Computed values

rhombohedral GeSb₂Se₅Sn in R3m | rVV10 | density: 5.448 g/cm³ | mean distance to the nearest neighbour: 2.827 Å | lattice constant a: 4.110 Å | lattice constant c: 51.87 Å | mean distance from the Se site to its first shell of neighbours: 2.935 Å